PBEsol predicts that the V_Ti⁰ defect (site 1 of 2) in C5 Ti4 Zr2 (R3̄m, no. 166) (33 atoms per supercell, pure elements as reference) has a defect formation enthalpy ΔHf of 4.47 eV. HSE06+D3(BJ) predicts that the V_Se⁰ defect (site 5 of 8) in S2 Se8 Sn4 Zr1 (P3m1, no. 156) (45 atoms per supercell, pure elements as reference) (remark: doubtful: it includes the strain energy of another functional's geometry) has a defect formation enthalpy ΔHf of 1.66 eV. r²SCAN+D4 predicts that a (010)-oriented Ag1 Hg1 I1 S1 surface (P2₁2₁2₁, no. 19) (d_slab = 11.3 Å) has a surface formation energy of 0.22 J/m2. SevenNet-0 (machine-learned potential) gives the Sn_Nb defect in niobium monosulfide (NbS) (P3m1, no. 156) (1 of 18 replaced) a ΔE_sub of 2.42 eV. HISS gives the Nb_Si defect in thortveitite-type indium disilicate (25% Nb substitution) (remark: doubtful: the result may have an error that comes from the set-up or the analysis) a theoretical largest spacing between adjacent energy levels near the Fermi level of 3.389 eV and a theoretical E_LUMO − E_HOMO of 1.898 eV. EAM (force field) predicts that a (100)-oriented Ni1 Pt8 surface (I4/mmm, no. 139) (d_slab = 4.1 Å) has a surface formation energy of 2.69 J/m2. r²SCAN gives a (101̄1) slab of iridium (Ir) (R3̄m, no. 166) (d_slab = 11.7 Å) a mean nearest-neighbor separation of 2.670 angstrom, a slab thickness between the outermost nuclei of 10.10 angstrom and a closest atom–atom distance of 2.626 angstrom. PBEsol predicts that Br1 Cd1 Cl3 Na2 (Amm2, no. 38) has a bulk modulus B of 18 GPa.